Relaxed structures from a DFT study of a Si vacancy near the interface of SiO2 on Si(111)

They can include metastable forms and reference structures, such as a clean host or a free molecule. Learned potentials proposed many of the starting structures, and made any amorphous part.

A periodic cell (H6O85Si181, charge +2), relaxed in r2SCAN:
272
Lattice="11.5491 0 0 0 13.3358 0 -0.2515 0.7446 30.4363" pbc="T T T"
Si 7.548 0.237 0.618
Si 9.706 3.428 0.566
Si 9.579 10.21 0.639
Si 2.018 3.433 0.745
Si 0.041 6.881 0.714
Si 3.71 6.993 0.718
Si 5.587 10.306 0.675
Si 1.725 10.488 0.715
Si 3.773 0.409 0.814
Si 5.726 3.656 0.788
Si 7.673 6.768 0.837
O 0.445 0.549 1.121
Si 0.123 2.202 1.45
Si 7.683 2.479 1.385
Si 7.571 9.117 1.357
Si 1.898 5.709 1.496
Si 9.685 5.686 1.479
Si 11.492 9.139 1.477
Si 3.648 9.257 1.494
Si 5.643 12.48 1.534
Si 1.705 12.79 1.506
Si 5.645 5.875 1.572
Si 9.245 12.306 1.598
Si 3.909 2.529 1.748
Si 7.652 2.469 3.783
Si 11.502 2.46 3.821
Si 9.602 5.783 3.833
Si 7.615 9.137 3.756
Si 11.469 9.139 3.832
Si 3.755 9.167 3.842
Si 1.878 5.772 3.856
Si 5.686 5.825 3.904
Si 1.838 12.531 3.854
Si 5.687 12.498 3.881
Si 9.542 12.474 3.888
Si 3.803 2.493 4.043
Si 9.559 1.38 4.62
Si 7.645 4.699 4.593
Si 11.5 4.677 4.641
Si 1.845 8.018 4.61
Si 9.537 8.026 4.59
Si 5.692 8.062 4.623
Si 7.59 11.332 4.627
Si 3.749 11.384 4.64
Si 11.482 11.36 4.624
Si 1.845 1.376 4.72
Si 5.75 1.371 4.683
Si 3.786 4.723 4.733
Si 5.735 1.362 7.03
Si 9.558 1.367 6.986
Si -0.057 4.69 6.995
Si 7.642 4.704 6.959
Si 1.851 8.028 6.968
Si 9.545 8.032 6.967
Si 5.704 8.055 6.985
Si 3.764 11.382 7.004
Si 7.629 11.356 6.992
Si 11.469 11.371 6.984
Si 1.848 1.369 7.064
Si 3.785 4.714 7.061
Si 7.647 0.239 7.786
Si 11.462 0.247 7.802
Si 3.79 0.263 7.81
Si 1.854 3.597 7.816
Si 5.729 3.596 7.775
Si 9.554 3.593 7.759
Si 3.779 6.945 7.784
Si 7.62 6.927 7.768
Si 11.477 6.924 7.757
Si 1.835 10.247 7.761
Si 5.692 10.269 7.781
Si 9.554 10.25 7.778
Si 5.736 3.595 10.121
Si 9.556 3.598 10.11
Si -0.059 6.932 10.121
Si 3.782 6.934 10.133
Si 7.624 6.932 10.139
Si 1.832 10.244 10.117
Si 5.706 10.27 10.143
Si 9.558 10.262 10.146
Si 7.638 13.575 10.138
Si 3.787 0.263 10.174
Si 1.855 3.598 10.158
Si 11.455 13.58 10.162
Si -0.086 2.482 10.903
Si 3.805 2.514 10.907
Si 7.651 2.464 10.899
Si 1.864 5.82 10.93
Si 5.695 5.807 10.921
Si 9.565 5.826 10.887
Si 3.766 9.157 10.892
Si 7.634 9.161 10.928
Si 1.842 12.46 10.899
Si -0.085 9.138 10.954
Si 5.714 12.482 10.954
Si 9.531 12.473 10.979
Si -0.08 2.485 13.247
Si 7.665 2.46 13.246
Si 9.584 5.831 13.235
Si 3.762 9.156 13.233
Si 1.834 12.444 13.245
Si 3.818 2.541 13.253
Si 1.877 5.818 13.292
Si 5.689 5.796 13.283
Si -0.097 9.132 13.333
Si 7.64 9.168 13.292
Si 5.711 12.482 13.32
Si 9.505 12.484 13.354
Si 1.888 1.37 13.865
Si 7.668 4.695 13.944
Si 5.719 1.402 14.034
Si -0.056 4.704 14.037
Si 5.695 8.046 13.96
Si 3.769 11.359 14.045
Si 9.573 1.387 14.131
Si 1.867 8.037 14.071
Si 9.513 8.01 14.135
Si -0.115 11.371 14.083
Si 3.771 4.728 14.198
Si 7.594 11.353 14.213
Si 1.926 1.348 16.151
Si 7.696 4.661 16.257
Si 5.687 8.048 16.275
Si 5.711 1.414 16.375
Si -0.026 4.719 16.387
Si 1.877 8.041 16.425
Si 3.738 11.346 16.393
Si 11.377 11.367 16.441
Si 9.599 1.413 16.524
Si 9.476 7.946 16.527
Si 3.77 4.735 16.645
Si 7.553 11.334 16.64
Si 1.766 10.279 17.122
Si 0.06 13.628 17.086
Si 3.798 13.587 17.053
Si 1.808 3.461 17.167
Si 5.803 3.643 17.163
Si 7.448 6.798 17.158
Si -0.045 6.933 17.188
Si 7.604 13.653 17.189
Si 9.615 3.683 17.263
Si 3.849 7.053 17.32
Si 5.558 10.159 17.296
Si 9.502 10.158 17.317
H 3.76 13.619 18.534
O 0.51 0.473 18.676
O 1.501 3.018 18.748
O 6.916 6.482 18.713
O 7.416 0.561 18.815
O 6.156 3.875 18.77
O 1.637 10.315 18.756
O 9.729 3.909 18.907
O 4.127 7.443 18.925
O 5.242 9.853 18.91
O 9.593 9.913 18.964
Si 0.165 6.825 19.518
Si 1.172 1.657 19.562
Si 6.561 5.184 19.645
H 1.208 5.838 19.883
Si 4.53 8.726 19.866
O 8.015 11.67 20.018
O 10.254 6.28 20.074
O 0.601 8.282 20.147
Si 9.511 4.835 20.232
Si 1.611 9.56 20.175
Si 8.03 13.273 20.155
O 2.522 1.116 20.271
Si 8.917 10.376 20.356
O 9.523 13.825 20.383
O 7.918 4.923 20.484
O 3.139 9.192 20.549
O 5.293 5.394 20.644
O 0.122 1.938 20.757
O 7.98 9.256 21.039
O 5.526 8.483 21.146
O 1.117 10.642 21.266
O 10.04 10.74 21.443
O 7.178 13.694 21.429
Si 10.636 0.914 21.46
O 4.766 1.388 21.532
O 10.105 4.176 21.572
Si 3.171 1.467 21.691
Si 6.704 9.182 22.03
Si -0.128 11.303 22.024
O -0.148 12.917 21.953
O 2.716 2.946 22.186
Si 5.166 5.525 22.247
Si 6.022 0.858 22.386
O 1.339 6.7 22.603
O 6.288 10.656 22.573
O 10.036 1.786 22.704
O 6.606 6.116 22.666
O 3.905 6.432 22.738
O 2.664 13.764 22.843
Si 10.426 3.36 22.904
O 5.099 4.104 23.024
H 0.52 7.048 22.962
O 6.622 2.014 23.329
O 0.418 3.478 23.298
O 5.54 13.007 23.349
O 7.098 8.441 23.441
Si 1.983 3.386 23.561
Si 2.54 6.306 23.615
O -0.027 10.88 23.578
Si 6.022 11.571 23.87
Si 6.994 6.928 23.988
Si 5.976 3.27 24.078
O 2.493 4.779 24.143
O 9.694 4.006 24.192
Si 2.258 0.675 24.384
O 8.389 6.346 24.619
O 0.717 13.58 24.62
O 2.265 2.262 24.712
O 7.183 4.074 24.759
O 4.815 11.037 24.802
O 7.331 11.738 24.835
H 9.799 13.02 24.835
Si 8.589 4.783 25.039
O 5.761 6.672 25.034
O 2.373 7.151 24.999
Si 0.71 10.547 24.96
O 2.289 10.835 24.954
O 5.017 2.822 25.309
O 0.54 8.993 25.29
O 3.251 13.217 25.374
Si 11.081 12.978 25.521
Si 3.535 11.631 25.582
Si 1.464 7.925 26.079
O 0.017 11.535 26.062
Si 7.543 11.956 26.423
O 8.955 4.662 26.626
Si 5.7 6.3 26.61
O 10.961 0.682 26.827
O 7.57 13.53 26.814
Si 5.127 3.254 26.859
O 8.948 11.276 26.874
O 5.768 4.729 26.972
O 0.352 7.101 26.952
O 7.015 7.038 27.15
O 2.454 8.613 27.167
O 3.758 11.434 27.177
O 4.333 6.802 27.278
O 6.37 11.261 27.256
Si 0.152 1.927 27.395
O 3.671 3.246 27.555
O 10.993 3.306 27.564
O 6.041 2.198 27.663
O 8.651 2.317 27.836
O 10.634 9.355 27.794
Si 7.367 1.339 27.928
O 1.591 1.762 27.946
Si 9.4 3.733 27.85
Si 3.737 8.099 28.011
O 4.893 9.222 28.027
Si 5.022 10.829 27.994
O 9.468 7.027 28.056
Si 10.91 7.762 28.059
Si 9.309 10.253 28.074
Si 7.972 7.607 28.278
O 8.071 9.221 28.261
Si 2.775 2.643 28.726
O 9.376 4.353 29.331
O 7.303 0.73 29.424
O 9.462 11.114 29.438
O 0.013 7.58 29.518
O 3.331 7.715 29.516
O 5.086 11.36 29.509
O 3.526 1.536 29.619
O 2.034 3.815 29.557
H 5.294 4.387 29.743
O 7.311 7.167 29.669
H 1.502 11.177 29.658

A periodic cell (H6O85Si181, charge -2), relaxed in r2SCAN:
272
Lattice="11.5491 0 0 0 13.3358 0 -0.2515 0.7446 30.4363" pbc="T T T"
Si 9.328 3.441 0.402
Si 0.066 1.071 0.452
Si 7.664 0.17 0.649
O 10.391 2.231 0.562
Si 1.776 3.073 0.696
Si 0.033 6.825 0.727
Si 5.616 10.254 0.704
Si 1.793 10.411 0.722
Si 9.633 10.363 0.677
Si 3.857 0.359 0.776
Si 5.54 3.603 0.847
Si 3.619 6.838 0.763
Si 7.647 6.78 0.861
Si 7.65 9.142 1.334
Si 9.77 12.674 1.317
Si 7.476 2.434 1.402
Si 9.642 5.636 1.426
Si 1.78 12.742 1.366
Si 1.793 5.471 1.485
Si 3.671 9.141 1.473
Si 11.497 9.12 1.45
Si 5.726 12.455 1.487
Si 5.62 5.831 1.578
Si 3.746 2.448 1.786
Si 0.041 2.484 3.632
Si 7.654 9.15 3.735
Si 9.613 12.537 3.702
Si 7.685 2.455 3.779
Si 1.851 5.732 3.839
Si 9.635 5.74 3.802
Si 11.5 9.143 3.806
Si 3.776 9.153 3.828
Si 5.733 12.483 3.84
Si 1.874 12.56 3.756
Si 5.69 5.812 3.908
Si 3.804 2.445 4.071
Si 9.677 1.414 4.538
Si 9.569 8 4.546
Si 7.7 11.382 4.534
Si 11.507 11.397 4.539
Si 11.509 4.595 4.648
Si 7.659 4.687 4.571
Si 1.863 7.991 4.575
Si 5.726 8.062 4.597
Si 3.769 11.396 4.581
Si 1.809 1.384 4.706
Si 5.782 1.353 4.669
Si 3.781 4.698 4.706
Si 9.581 1.365 6.91
Si 7.665 4.696 6.937
Si 1.872 8.02 6.938
Si 9.575 8.024 6.931
Si -0.049 11.377 6.914
Si 7.674 11.366 6.914
Si 1.873 1.341 7.04
Si 5.758 1.343 7.013
Si -0.045 4.699 6.984
Si 3.797 4.703 7.036
Si 5.732 8.053 6.96
Si 3.793 11.378 6.955
Si 5.747 3.586 7.748
Si 9.576 3.578 7.736
Si 7.648 6.92 7.744
Si 1.859 10.248 7.717
Si 5.735 10.278 7.732
Si 9.586 10.251 7.726
Si 3.812 0.249 7.799
Si 7.684 0.235 7.756
Si 11.472 0.243 7.77
Si 1.864 3.58 7.789
Si -0.048 6.923 7.751
Si 3.802 6.938 7.757
Si 1.874 3.592 10.133
Si 5.753 3.59 10.096
Si 9.572 3.591 10.088
Si -0.037 6.936 10.111
Si 3.804 6.932 10.109
Si 7.649 6.927 10.119
Si 1.854 10.242 10.081
Si 5.733 10.271 10.102
Si 9.582 10.26 10.105
Si -0.079 13.573 10.131
Si 7.659 13.567 10.112
Si 3.812 0.25 10.16
Si -0.069 2.476 10.883
Si 3.821 2.507 10.888
Si 7.668 2.456 10.882
Si 1.886 5.817 10.916
Si 5.714 5.804 10.903
Si 9.588 5.82 10.879
Si -0.064 9.14 10.938
Si 3.792 9.159 10.867
Si 7.657 9.159 10.902
Si 1.859 12.454 10.879
Si 5.739 12.474 10.945
Si 9.55 12.466 10.959
Si -0.064 2.482 13.229
Si 3.833 2.538 13.236
Si 7.68 2.457 13.232
Si 9.607 5.826 13.232
Si 3.785 9.157 13.216
Si 1.847 12.439 13.228
Si 1.9 5.819 13.283
Si 5.707 5.795 13.268
Si -0.077 9.133 13.319
Si 7.659 9.163 13.272
Si 5.73 12.476 13.312
Si 9.522 12.478 13.337
Si 1.902 1.366 13.851
Si 7.682 4.693 13.934
Si 5.731 1.399 14.024
Si -0.029 4.697 14.038
Si 5.713 8.043 13.959
Si 3.781 11.358 14.04
Si 9.588 1.382 14.119
Si 1.888 8.042 14.066
Si 9.531 8.011 14.129
Si -0.103 11.367 14.077
Si 3.789 4.724 14.195
Si 7.612 11.344 14.203
Si 1.934 1.341 16.137
Si 7.706 4.665 16.249
Si 5.704 8.043 16.283
Si 5.723 1.418 16.367
Si 0.008 4.706 16.394
Si 1.898 8.055 16.429
Si 3.745 11.352 16.393
Si 11.379 11.359 16.436
Si 9.613 1.41 16.516
Si 9.493 7.948 16.53
Si 7.565 11.323 16.631
Si 3.788 4.73 16.654
Si 1.77 10.295 17.139
Si 0.07 13.616 17.079
Si 3.806 13.595 17.055
Si 1.837 3.433 17.191
Si 5.824 3.644 17.176
Si 9.626 3.686 17.239
Si 7.467 6.794 17.17
Si -0.021 6.932 17.177
Si 7.612 13.642 17.169
Si 3.859 7.054 17.331
Si 5.561 10.16 17.294
Si 9.505 10.155 17.344
H 3.748 13.651 18.537
O 6.949 6.469 18.733
O 0.535 13.763 18.667
O 7.401 0.533 18.794
O 1.583 2.942 18.771
O 6.183 3.872 18.787
O 1.626 10.371 18.776
O 9.732 3.934 18.88
O 4.128 7.455 18.941
O 5.23 9.867 18.911
O 9.58 9.924 18.997
Si 0.155 6.866 19.507
Si 1.178 1.597 19.587
Si 6.591 5.175 19.672
H 1.185 5.883 19.919
Si 4.517 8.749 19.876
O 10.227 6.328 20.024
O 7.968 11.65 20.045
O 0.575 8.332 20.124
Si 9.543 4.854 20.21
Si 1.588 9.608 20.193
Si 7.986 13.256 20.151
O 2.444 0.998 20.393
Si 8.906 10.382 20.396
O 9.488 13.779 20.375
O 7.952 4.906 20.509
O 3.119 9.221 20.546
O 0.06 1.929 20.7
O 5.323 5.393 20.67
O 7.978 9.259 21.092
O 5.513 8.514 21.154
O 1.083 10.665 21.304
Si 10.585 0.926 21.448
O 7.103 13.713 21.384
O 10.25 4.212 21.493
O 10.027 10.773 21.477
O 4.669 1.293 21.629
Si 3.078 1.404 21.818
O -0.179 12.959 21.985
Si 6.682 9.203 22.067
Si -0.149 11.345 22.091
O 2.696 2.941 22.178
Si 5.174 5.562 22.275
Si 6.005 0.875 22.415
O 9.938 1.841 22.625
O 1.358 6.917 22.566
O 6.254 10.683 22.578
O 6.613 6.165 22.677
O 3.909 6.491 22.72
Si 10.441 3.38 22.855
H 0.601 7.36 22.955
O 2.517 13.797 23.025
O 5.085 4.164 23.08
O 6.636 2.097 23.237
O 0.414 3.329 23.311
O 5.635 13.048 23.442
O 7.049 8.47 23.484
Si 1.984 3.406 23.566
Si 2.523 6.41 23.58
O -0.048 10.955 23.642
Si 6.035 11.571 23.915
O 9.698 4.143 24.041
O 2.381 4.875 24.021
Si 6.988 6.945 24.031
Si 6.015 3.308 24.089
Si 2.263 0.791 24.617
O 8.398 6.399 24.639
O 2.414 2.392 24.747
O 7.238 4.114 24.728
O 4.786 11.07 24.801
O 7.356 11.646 24.852
Si 8.647 4.823 25.029
O 2.365 7.216 24.98
Si 0.689 10.678 25.048
O 2.261 11.014 24.978
O 5.76 6.647 25.062
O 0.767 13.77 25.088
O 5.105 2.794 25.31
O 0.594 9.098 25.321
H 9.894 13.337 25.327
O 3.368 13.312 25.475
Si 3.553 11.706 25.638
Si 1.462 7.974 26.094
Si 11.151 13.16 26.057
O 0.009 11.582 26.198
O 9.133 4.639 26.548
Si 7.534 11.871 26.455
Si 5.718 6.257 26.648
O 7.448 13.431 26.838
Si 5.128 3.21 26.88
O 0.334 7.13 26.914
O 8.944 11.219 26.896
O 5.814 4.681 26.972
O 7.03 7.018 27.163
O 2.471 8.583 27.199
O 6.359 11.096 27.213
O 3.776 11.397 27.208
O 4.341 6.757 27.293
O 3.659 3.25 27.496
O 11.019 13.829 27.523
O 8.502 2.329 27.568
O 5.944 2.098 27.695
Si 9.361 3.664 27.834
O 10.644 9.334 27.818
Si 7.323 1.301 27.913
O 10.89 3.146 27.933
O 1.584 1.804 28.031
Si 5.029 10.762 28.032
O 9.474 7.007 28.071
Si 10.915 7.742 28.078
Si 3.723 8.025 28.07
O 4.86 9.162 28.114
Si 9.325 10.232 28.123
Si 7.978 7.578 28.316
O 8.09 9.191 28.302
Si 0.017 1.731 28.465
Si 2.796 2.631 28.71
O 8.894 4.411 29.197
O 7.392 0.765 29.423
O 9.487 11.116 29.45
O 0.037 7.538 29.519
O 3.289 7.595 29.543
O 5.148 11.332 29.521
O 3.653 1.57 29.604
O 2.211 3.866 29.579
O 7.276 7.157 29.685
H 1.57 11.061 29.664
H 5.165 4.359 29.796

A periodic cell (H6O85Si181, charge +2), relaxed in r2SCAN:
272
Lattice="11.5491 0 0 0 13.3358 0 -0.2515 0.7446 30.4363" pbc="T T T"
Si 7.639 0.232 0.638
Si 9.524 3.58 0.561
Si 9.721 10.45 0.624
Si 1.825 3.251 0.744
Si 0.012 6.875 0.709
Si 3.687 6.854 0.712
Si 1.875 10.217 0.676
Si 5.648 10.306 0.668
Si 3.856 0.38 0.779
Si 5.632 3.651 0.787
Si 7.653 6.892 0.827
O 10.915 0.573 1.092
Si 7.698 9.254 1.324
Si 11.278 2.203 1.437
Si 7.59 2.49 1.379
Si 1.82 5.598 1.478
Si 9.613 5.775 1.478
Si 3.794 9.103 1.517
Si 11.502 9.131 1.465
Si 5.737 12.474 1.534
Si 9.711 12.756 1.466
Si 5.667 5.869 1.572
Si 2.172 12.321 1.584
Si 3.802 2.501 1.731
Si 7.64 9.162 3.729
Si 7.643 2.469 3.779
Si 11.453 2.452 3.813
Si 1.86 5.744 3.838
Si 9.588 5.789 3.832
Si 11.49 9.132 3.821
Si 9.577 12.504 3.815
Si 5.683 5.817 3.901
Si 3.781 9.124 3.859
Si 1.873 12.469 3.876
Si 5.716 12.488 3.879
Si 3.795 2.468 4.027
Si 9.542 1.366 4.65
Si 7.64 4.692 4.597
Si 11.483 4.665 4.637
Si 1.852 7.991 4.601
Si 9.546 8.032 4.583
Si 5.736 8.053 4.623
Si 7.659 11.358 4.594
Si 11.479 11.351 4.616
Si 1.829 1.358 4.667
Si 5.748 1.363 4.679
Si 3.778 4.708 4.713
Si 3.814 11.341 4.664
Si 1.84 1.346 7.025
Si 5.734 1.354 7.024
Si 9.549 1.364 7.003
Si 3.785 4.699 7.044
Si 7.642 4.698 6.961
Si 11.486 4.681 6.991
Si 1.86 8.011 6.959
Si 5.725 8.046 6.982
Si 9.556 8.031 6.96
Si 3.785 11.362 7.02
Si 7.654 11.358 6.964
Si 11.484 11.361 6.976
Si 7.644 0.23 7.79
Si 11.46 0.236 7.796
Si 3.787 0.254 7.799
Si 1.853 3.578 7.792
Si 5.729 3.588 7.771
Si 9.553 3.589 7.768
Si 3.792 6.933 7.77
Si 7.637 6.92 7.771
Si 11.483 6.914 7.752
Si 1.847 10.231 7.756
Si 9.567 10.246 7.773
Si 5.73 10.26 7.777
Si 1.856 3.583 10.14
Si 5.737 3.588 10.117
Si 9.557 3.594 10.116
Si -0.055 6.924 10.117
Si 3.79 6.923 10.12
Si 7.633 6.926 10.14
Si 1.839 10.233 10.112
Si 5.717 10.262 10.138
Si 9.566 10.257 10.141
Si 7.636 13.567 10.14
Si 3.786 0.256 10.166
Si 11.458 13.572 10.156
Si -0.083 2.474 10.898
Si 3.805 2.506 10.9
Si 7.651 2.457 10.899
Si 1.869 5.809 10.916
Si 5.7 5.8 10.917
Si 9.571 5.821 10.893
Si 3.776 9.147 10.883
Si 7.645 9.154 10.928
Si 1.845 12.45 10.894
Si -0.079 9.129 10.952
Si 5.713 12.474 10.951
Si 9.534 12.467 10.975
Si -0.078 2.478 13.243
Si 3.819 2.534 13.247
Si 7.666 2.454 13.247
Si 9.586 5.827 13.24
Si 3.767 9.147 13.226
Si 1.836 12.436 13.241
Si 1.88 5.809 13.281
Si 5.693 5.79 13.279
Si -0.094 9.125 13.332
Si 7.645 9.163 13.292
Si 5.71 12.476 13.317
Si 9.508 12.478 13.351
Si 1.889 1.363 13.858
Si 7.669 4.69 13.943
Si 5.719 1.395 14.031
Si -0.052 4.697 14.032
Si 5.7 8.039 13.958
Si 3.769 11.35 14.04
Si 9.575 1.38 14.13
Si 1.871 8.028 14.063
Si 9.517 8.007 14.141
Si -0.113 11.365 14.08
Si 3.773 4.722 14.19
Si 7.594 11.349 14.209
Si 1.927 1.343 16.144
Si 7.696 4.656 16.258
Si 5.689 8.042 16.274
Si 5.711 1.408 16.373
Si -0.025 4.714 16.381
Si 1.879 8.035 16.419
Si 3.737 11.339 16.389
Si 11.378 11.362 16.439
Si 9.601 1.406 16.524
Si 9.476 7.945 16.536
Si 3.772 4.731 16.637
Si 7.549 11.331 16.636
Si 3.797 13.58 17.047
Si 1.765 10.272 17.117
Si 0.063 13.623 17.083
Si 1.81 3.457 17.157
Si 5.801 3.637 17.16
Si 7.447 6.791 17.162
Si -0.043 6.927 17.183
Si 7.603 13.648 17.189
Si 9.616 3.676 17.256
Si 3.849 7.046 17.314
Si 5.556 10.153 17.293
Si 9.498 10.162 17.318
H 3.757 13.611 18.527
O 0.524 0.468 18.67
O 1.508 3.017 18.74
O 6.912 6.471 18.717
O 7.411 0.553 18.815
O 6.147 3.866 18.769
O 1.638 10.307 18.752
O 9.73 3.903 18.9
O 4.128 7.433 18.921
O 5.239 9.845 18.907
O 9.58 9.943 18.968
Si 0.16 6.818 19.513
Si 1.182 1.656 19.554
Si 6.557 5.172 19.647
H 1.198 5.83 19.889
Si 4.529 8.717 19.863
O 10.244 6.278 20.061
O 0.594 8.277 20.139
O 7.989 11.679 20.062
Si 9.51 4.829 20.224
Si 1.609 9.551 20.17
Si 8.027 13.285 20.163
O 2.533 1.122 20.268
Si 8.907 10.386 20.367
O 9.534 13.814 20.362
O 7.916 4.907 20.482
O 3.136 9.18 20.544
O 0.128 1.937 20.746
O 5.291 5.378 20.653
O 7.98 9.251 21.04
O 5.526 8.475 21.143
O 1.114 10.631 21.263
Si 10.642 0.91 21.443
O 7.202 13.762 21.437
O 4.774 1.414 21.536
O 10.037 10.741 21.451
O 10.118 4.176 21.56
Si 3.177 1.484 21.687
O -0.138 12.916 21.94
Si 6.703 9.173 22.029
Si -0.125 11.303 22.02
O 2.715 2.964 22.173
Si 5.167 5.52 22.256
Si 6.023 0.876 22.394
O 1.35 6.741 22.595
O 6.287 10.644 22.576
O 10.031 1.779 22.682
O 6.612 6.106 22.665
O 3.912 6.438 22.745
O 2.671 13.781 22.841
Si 10.425 3.351 22.89
H 0.539 7.113 22.948
O 5.094 4.107 23.049
O 0.414 3.458 23.299
O 5.537 12.996 23.316
O 6.593 2.007 23.386
O 7.099 8.432 23.439
Si 1.983 3.397 23.551
Si 2.539 6.326 23.613
O -0.019 10.895 23.578
Si 6.019 11.571 23.863
Si 7.004 6.919 23.984
Si 5.964 3.282 24.118
O 2.469 4.799 24.131
O 9.684 3.991 24.173
Si 2.268 0.693 24.383
O 8.403 6.344 24.608
O 0.725 13.606 24.622
O 2.29 2.281 24.702
O 7.184 4.079 24.785
O 4.812 11.046 24.8
O 7.322 11.751 24.834
H 9.804 13.027 24.793
Si 8.599 4.782 25.033
O 5.779 6.652 25.038
O 2.37 7.167 25
Si 0.709 10.565 24.963
O 2.288 10.85 24.966
O 0.539 9.012 25.295
O 5.005 2.871 25.361
O 3.26 13.231 25.372
Si 11.074 12.999 25.5
Si 3.538 11.645 25.585
Si 1.458 7.938 26.081
O 0.012 11.561 26.057
Si 7.528 11.96 26.425
O 8.992 4.676 26.612
Si 5.717 6.326 26.622
O 10.915 0.712 26.798
O 7.52 13.532 26.825
Si 5.13 3.293 26.912
O 0.34 7.115 26.947
O 8.946 11.301 26.867
O 5.798 4.761 27.029
O 7.004 7.127 27.149
O 2.443 8.617 27.18
O 6.368 11.227 27.248
O 3.762 11.444 27.18
O 4.333 6.822 27.258
Si 0.126 1.931 27.397
O 3.671 3.291 27.613
O 6.02 2.212 27.709
O 10.976 3.301 27.655
O 8.623 2.336 27.806
O 10.652 9.384 27.79
Si 7.352 1.346 27.941
O 1.596 1.736 27.86
Si 9.371 3.751 27.86
O 9.451 7.071 28.045
Si 3.722 8.093 28.022
Si 5.018 10.833 28.006
Si 10.902 7.787 28.052
O 4.861 9.23 28.086
Si 9.347 10.309 28.083
Si 7.967 7.674 28.287
O 8.105 9.288 28.323
Si 2.745 2.599 28.709
O 9.266 4.41 29.318
O 7.335 0.738 29.434
O 9.565 11.216 29.406
O -0.003 7.588 29.514
O 3.308 7.651 29.512
O 5.094 11.388 29.515
O 3.502 1.476 29.589
O 1.923 3.696 29.564
H 1.689 11.011 29.623
H 5.223 4.402 29.74
O 7.292 7.228 29.67
